First-principles data

With rev-vdW-DF2, we obtain for an ordered monolayer of the sulfonic acid C8H18O3S (R-SO3H → RSO3* + ½ H2, R = octyl) on clean Ru(0001) (molecules packed at 4.54 per nm², 2 to a cell) (remark: this kind of calculation missed its lab check) a height of the monolayer's topmost atom above that of the uncoated surface, excluding hydrogen atoms of 11.2 Å.
With r2SCAN-D4//ωB97X-D3(BJ), we obtain for gaseous RhH3 (name: rhodium trihydride) (remark: not checked against measurements) a vertical ionization energy of 9.39 eV, an adiabatic ionization potential with rearrangement of the cation of 8.72 eV, a vertical electron affinity of 0.20 eV, an AEA of 0.45 eV and an anion vertical detachment energy of 2.71 eV.
With transition-state theory on r2SCAN+rVV10, we obtain for the reaction Si-O + NH3 → Si-NH2 + H-O of one molecule with one Si-O bond in organosilicate glass (SiCOH) with one methyl group to each Si (modelled as Si22C22O33H66) (at one 1.62 Å bond picked as typical, with the attacked Si bonded to 3 O and 1 C, and the leaving O to 2 Si at an angle of 150° to the bond) (remark: not checked against measurements; the glass is a bond-switching model; may be several orders of magnitude too high; no tunnelling or back reaction) a log10 of the rate constant in s⁻¹ from the pre-reaction complex at 25 °C of -16.2 and a log10 of the reaction rate per bond in s⁻¹ at 25 °C, in equilibrium with the gas at 1 bar of -20.1.
With DFT-r2SCAN, we obtain for the 14 non-hydroxyl O atoms (those within 4 Å of the defect) at interstitial H (charge -1; as a hydroxyl; nearest metals Zn at 2.4 Å, Ga at 2.5 Å, In at 2.7 Å, In at 2.7 Å and In at 2.7 Å) in amorphous In-Ga-Zn oxide (In:Ga:Zn = 2:1:3) (remark: not checked against measurements; a learned potential made the glass; metals trap two of the electrons, and in HSE06 such forms are almost never as stable as charge +1; includes a lasting rearrangement of the glass; without the cell's charged background, about 0.2 eV higher per unit of positive charge) a mean initial-state O 1s core-level shift (CLS) in binding energy vs. the same atoms without the defect of -0.02 eV.
Calculations on the Cl adatom on free-standing penta-PdSe<sub>2</sub> monolayer with r2SCAN+rVV10 with spin–orbit coupling (remark: such values missed their lab check) yield a trap level E<sub>t</sub> − E<sub>v</sub> (0/+) of -0.23 eV, a trap depth E<sub>c</sub> − E<sub>t</sub> (0/+) of 1.84 eV, a vacuum-aligned ε(+1/0) of -5.84 eV, a trap level E<sub>t</sub> − E<sub>v</sub> (-/0) of 1.07 eV, a trap depth E<sub>c</sub> − E<sub>t</sub> (-/0) of 0.53 eV and a vacuum-aligned ε(0/-1) of -4.53 eV.
With DFT-r2SCAN, we obtain for an In atom (neighbours O at 2.05, 2.06, 2.16 and 2.25 Å; nearest metal In at 3.15 Å; 2.19 Å from the defect) at an O vacancy (charge +1; the missing O was bonded to 2 In and 1 Zn; nearest metals In at 1.9 Å, In at 2.2 Å, Zn at 2.5 Å, Ga at 3.4 Å and Ga at 3.6 Å) in InGaZnO<sub>4</sub> in the amorphous phase (remark: not checked against measurements; a learned potential made the glass; this method's Ga and In couplings were 30 to 70% too small in two measured radicals; the isotropic part lacks core polarization; this form is never the stable one in HSE06) a ¹¹⁵In isotropic hyperfine coupling constant of 963 MHz, a principal value of A(¹¹⁵In) with the smallest magnitude of 922 MHz, a ¹¹⁵In HFCC (intermediate-magnitude principal component) of 923 MHz and a principal value of A(¹¹⁵In) with the largest magnitude of 1044 MHz.
Calculations on cyclic C(CH<sub>3</sub>)(O)CHCHCHCH adsorbed on the Rh(111) surface with RPBE//rev-vdW-DF2 (remark: the same calculation in rev-vdW-DF2 missed its lab check) yield a ΔE<sub>f</sub> (vs. CH<sub>4</sub>(g), H<sub>2</sub>O(g), H<sub>2</sub>(g)) of 7.80 eV.
With ωB97M-V//ωB97X-D3(BJ), we obtain for the gas-phase ion-pair formation e⁻ + CHF2CF2 → C2HF3⁺ + F⁻ + e⁻ (parent molecule: 1,1,2,2-tetrafluoroethyl radical) (remark: not checked against measurements) a thermodynamic energy threshold E<sub>thr</sub> at 0 K of 9.02 eV.
With HSE06 ΔSCF on r2SCAN+rVV10 geometries, we obtain for a surface In atom (bonded to 5 O, and to Cl of the adsorbate; 1.0 Å below the adsorbate-free surface's top heavy atom; one of 2 alike) beside the adsorbed product of the step HfCl4 → HfCl3* + Cl* on (111)-oriented bixbyite In<sub>2</sub>O<sub>3</sub> with a bare surface (at a coverage of 0.56/nm²) (remark: its lab check passed, but had no case like this; its calibration, in a metal, may not carry over; the product may have lower forms) an In 3d5/2 core-level binding energy (CLBE, from the surface's pre-adsorption vacuum level, aligned to one measured peak) of 449.47 eV.
Calculations on gaseous CoCl2(NH3)⁺ (quintet, cation of: amminedichlorocobalt) with ωB97X-D3(BJ) yield a Co–Cl distance (center to ligand) of 2.043 Å, a cobalt–nitrogen distance of 2.043 Å, a Cl–Co–Cl angle of 132 degrees and a Cl-Co-N bond angle of 113 degrees.
With PBE0-D3(BJ)/SMD//B3LYP-D4, we obtain for the aqueous cleavage of the Sn-O bond of Sn(OH)3-OSn(OH)3 (a cluster model of SnO2) by water (2 further explicit waters, in pure water, hydrolysis) (remark: this method missed its lab check; rough, as its top isn't a saddle; the metal has fewer neighbors than in many solids, so may react far more easily than its film; the metal may hold too few waters; ωB97M-V's barriers on metals are below measured ones; forms with a further bridge, which can be much lower, were left out) a Gibbs free energy of activation ΔG‡ at 25 °C for the greatest climb from the reactants or any previously reached minimum of 37.6 kJ/mol and a log10 of the Eyring rate constant per bond (s⁻¹) in pure water at 25 °C of 6.2.
With r2SCAN+rVV10, we obtain for Sr-substituted polar orthorhombic Hf<sub>0.5</sub>Zr<sub>0.5</sub>O<sub>2</sub> with Sr on 6.25% of cation sites and 3.12% of the O sites vacant to compensate it (Hf<sub>15</sub>Zr<sub>15</sub>Sr<sub>2</sub>O<sub>62</sub> SQS (one configuration), (111) film, in-plane strain +2% biaxial, single domain, long axis labelled 1, polarization axis labelled 3 with its sense taken from the fluorite parent) (remark: not checked against measurements) a C<sub>11</sub> of 286 GPa, a C<sub>22</sub> of 331 GPa, a C<sub>33</sub> of 347 GPa, a C<sub>23</sub> of 103 GPa, a C<sub>13</sub> of 86 GPa and a C<sub>12</sub> of 104 GPa.
With PBEsol on HSE06 geometries, we obtain for interstitial H (charge -1; 4.3 Å into the amorphous SiO2 from the interface; nearest its centre are H at 0.0 Å, Si at 1.5 Å and O at 2.2 Å) in a stack of SiO<sub>2</sub>/Si<sub>0.75</sub>Ge<sub>0.25</sub>(001) strained to Si (remark: atoms' shifts narrowly missed their lab check; one small model of the interface; the alloy is an ordered stand-in) an O 1s ΔBE due to the defect (initial state, single atom, r = 3.5 Å from the defect centre) of -0.51 eV, an initial-state O 1s core-electron binding energy shift (ΔCEBE) induced by the defect on one atom lying 3.6 Å from its centre, the lower in value of 2 classes at that radius of -0.71 eV and an initial-state O 1s core-level shift (CLS) in binding energy due to the defect for a single atom at 3.6 Å from its centre (higher in value of 2 inequivalent sites there) of -0.54 eV.
With DFT-r2SCAN, we obtain for the (H<sub>i</sub> + Y<sub>Hf</sub>) complex in m-HfO<sub>2</sub> (charge 0, C1 symmetry, atom: the defect's H, with 1 O, 1 Hf and 1 Y as neighbours) a d(H···O) to the closest acceptor that O–H points towards of 1.9 Å, a R(O···O) to the nearest acceptor faced by the O–H group of 2.56 Å and a donor–hydrogen–acceptor angle for O–H and the nearest acceptor it faces (O) of 123 degrees.
Calculations on the reaction MoOFCl(g) + e⁻ → MoOCl⁺(g) + F(g) + 2e⁻ with r2SCAN-D4//ωB97X-D3(BJ) (remark: not checked against measurements) yield a thermodynamic energy threshold E<sub>thr</sub> at 0 K of 14.05 eV.
With optB88-vdW//r2SCAN+rVV10, we obtain for the reaction C3H9Si* + H2O → C3H10OSi + H* at a full inhibitor layer of (dimethylamino)trimethylsilane (bound by SiMe3(NMe2) + H* → SiC3H9* + C2H7N; 2.7 per nm²) on amorphous MoO3 with 4.1 OH per nm² (a model of molybdenum's native oxide) (1.46 nm² cell) (remark: r2SCAN+rVV10 missed its lab check on layers' densities and losses; one patch of a glass that a learned potential made) an energy of the adsorbed products relative to the separated reactants of -0.30 eV, a reaction energy including product desorption, relative to the separated reactants of 0.56 eV and a desorption energy E<sub>des</sub> of the gas-phase product of 0.86 eV.
Calculations on interstitial Mg in Si2ON2 (Cmc21) with r2SCAN with HSE06 band edges (remark: a lower state may be missing; the carriers may be the host's own; a further charge may be stable) yield a highest thermodynamically stable charge state of 2 e and a lowest stable charge state of 0.00 e.
With DFT-r2SCAN, we obtain for a vacancy of O in α-quartz GeO2 (P3121) (charge 0, atom: O with 2 Ge at 1.75 to 1.77 Å, 2.9 Å from the defect) (remark: the vacancy's electrons may be shared out unevenly) a ground-state partial charge on oxygen from Bader analysis of -1.26 e and a Δq<sub>Bader</sub>(O) relative to the pristine bulk of 0.00 e.
With DFT-PBEsol, we obtain for AlC<sub>3</sub>Ta<sub>4</sub> MAX phase (geometry optimized at the r²SCAN level) a (ρ₀λ)_a, constant mean free path of 16.2 ×10⁻¹⁶ Ω m², a product of bulk resistivity and electron mean free path for current along c, with constant mean free path of 23.2 ×10⁻¹⁶ Ω m² and a ρλ product (constant mean free path, from the direction-averaged conductivity) of 18.0 ×10⁻¹⁶ Ω m².
With r2SCAN with HSE06 band edges, we obtain for F<sub>i</sub> in zircon-type HfO<sub>4</sub>Si (using elemental reference phases for the atomic chemical potentials) (remark: a lower state may be missing; not checked against measurements) a defect formation energy at mid-gap of -0.26 eV and a q minimizing the formation energy E<sub>f</sub>(q) at E<sub>F</sub> = E<sub>g</sub>/2 above the VBM of -1 e.
Calculations on one Rh atom on free-standing single-layer h-BN from which one hexagonal ring of six atoms is removed (where the adatom comes to rest) with r2SCAN+rVV10 yield a Bader charge of Rh of 0.18 e, a m<sub>Hirshfeld</sub>(Rh) of 1.03 μB, a net spin moment of 1 μB and a minimum Rh–B distance of 1.95 Å.
Calculations on the abstraction reaction ZrF<sub>4</sub> + H → ZrF<sub>3</sub> + HF in the gas phase with ωB97M-V//ωB97X-D3(BJ) (remark: this method missed its lab check on activation energies) yield an activation enthalpy at 298 K relative to the separated reactants on the doublet surface of 90.9 kJ/mol.
Calculations on SiClI<sub>2</sub> adsorbed on the (131) surface of C54-phase TiSi<sub>2</sub> with mixed Si/Ti termination (lattice parameters a < b < c) with rev-vdW-DF2 (remark: some starts fell apart, so it may be short-lived) yield a smallest bond length between Si of the adsorbate and Ti of the surface of 2.53 Å, a shortest bond from adsorbate Si to surface Si of 2.85 Å, a smallest bond length between I of the adsorbate and Ti of the surface of 2.71 Å, a r(Cl–Si) within the adsorbate of 2.09 Å and a longest intra-adsorbate Si-I bond length of 2.92 Å.
Calculations on the etch step (*Si)CF3 → *SiF + CF2(g) (CF2 leaving; once the site has reacted with 2 F2; C in place of the reacting Si atom) on Si(100)-(2×1):F with one F per dimer atom (1.18 nm² surface cell) with HSE06-D3(BJ)//r2SCAN+rVV10 (remark: r2SCAN+rVV10 missed its lab check on barriers; a lower path may exist; may include the relief of strain in an etched pit; other bonds change too; the saddle covers only part of the step) yield an E<sub>a</sub>,rev (from an intermediate) of 1.28 eV.
Calculations on a single Co adatom on Cu(100) under 3% of biaxial tension with transition-state theory on r2SCAN+rVV10 (remark: not checked against measurements; the prefactor is assumed, and may be tenfold off) yield an exchange rate per path with a surface atom at 25 °C of 100 s⁻¹, an exchange rate per path with a surface atom at 100 °C of 13000 s⁻¹, an exchange rate per path with a surface atom at 250 °C of 3.6e+06 s⁻¹ and an exchange rate per path with a surface atom at 400 °C of 7.9e+07 s⁻¹.
Calculations on a Zn atom (neighbours O at 1.92, 1.96, 1.97 and 2.06 Å; nearest metal Zn at 2.77 Å; 4.67 Å from the defect) at an O vacancy (charge +1; the missing O was bonded to 4 Zn; nearest metals Zn at 1.8 Å, Zn at 2.0 Å, Zn at 2.2 Å, Zn at 2.7 Å and Zn at 3.6 Å) in amorphous Ga-Zn-O with Ga:Zn = 1:5 with HSE06 on r2SCAN geometries (remark: not checked against measurements; a learned potential made the glass; the isotropic part lacks core polarization; this form is never the stable one in HSE06) yield a ⁶⁷Zn isotropic hyperfine parameter A<sub>iso</sub> of 7.5 MHz, a ⁶⁷Zn hyperfine principal value (smallest in magnitude) of 7.1 MHz, an intermediate-magnitude principal component of the zinc-67 hyperfine interaction of 7.2 MHz and a largest-magnitude ⁶⁷Zn A-tensor principal component of 8.3 MHz.
Calculations on the MoO<sub>2</sub>Cl<sub>2</sub> + AsH<sub>3</sub> dissociation channel of the isolated MoO<sub>2</sub>Cl<sub>2</sub>(AsH<sub>3</sub>) molecule with PBE0-D3(BJ)//ωB97X-D3(BJ) (remark: not checked against measurements) yield a bond dissociation energy D_0 of 0.10 eV.
Calculations on a surface Si atom (bonded to 4 O, and to O of the adsorbate; 1.5 Å below the adsorbate-free surface's top heavy atom) beside intact adsorbed BuOH on dried amorphous SiO2, with strained, exposed Si and 1.4 free OH per nm² (coverage 0.69 per nm²) with PBEsol ΔSCF on r2SCAN+rVV10 geometries (remark: its lab check passed, but had no case like this; one small patch, and a learned potential made the glass; the surface is metastable, as it has a lower form) yield a Si 2p3/2 core-level binding energy (CLBE, from the surface's pre-adsorption vacuum level, aligned to one measured peak) of 109.23 eV and a Si 2p3/2 BE shift from the substrate signal of 0.66 eV.
With DFT (LDA), we obtain for baddeleyite-type (P21/c) ZrO<sub>2</sub> with Si substituting 3.12% of the cations and uncompensated vacancies on 3.12% of the O sites (zero stress, one Zr<sub>31</sub>SiO<sub>62</sub> special quasirandom structure (SQS)) (remark: not checked against measurements) a mean static relative permittivity at constant strain of 20.3, a tr(ε<sub>∞</sub>)/3 of 5.87, a minimum principal value of the static relative permittivity tensor at fixed strain of 17.4, an ε<sub>2</sub>^S (static, ε<sub>1</sub>^S ≤ ε<sub>2</sub>^S ≤ ε<sub>3</sub>^S, principal values) of 20.4 and a largest principal static dielectric constant at fixed strain of 22.9.
With ωB97M-V/SMD//B3LYP-D4, we obtain for the aqueous cleavage of the Si-O bond of Si(OSiH3)(OH)2-OSiH3 (a cluster model of SiO2) by water (helped by NH4⁺) (3 further explicit waters, etchant at 1 mol/L, associative path) (remark: this method missed its lab check) a relative free energy of the product complex (PC) at 25 °C, with the sum of the isolated reactants set to zero of 35.3 kJ/mol.
With a collision-limit estimate on CCSD(T)//PBE0-D3(BJ) with Lindemann falloff, we obtain for the gas-phase reaction cyclo[C(CCH2)CHCHCHCH] → cyclo[C(CCH)CHCHCHCH] + H (remark: not checked against measurements) a decadic logarithm of the maximum rate coefficient in s⁻¹ at 300 °C in 100 Pa of N<sub>2</sub> of -14.3.
Calculations on the (H<sub>i</sub> + V<sub>As</sub>) complex in zinc-blende AsGa (F-43m) (charge -1, spin 1/2, about C1 symmetry, nucleus: Ga with 3 As at 2.48 to 2.50 Å and 1 H at 2.56 Å, with the most spin) with PBEsol on HSE06 geometries (remark: this charge is never the stable one; the isotropic part lacks core polarization) yield an A<sub>iso</sub>(⁶⁹Ga) of 1766 MHz and a Ga-69 dipolar hyperfine constant A<sub>dip</sub> (A∥ = A<sub>iso</sub> + 2A_dip) of 52.4 MHz.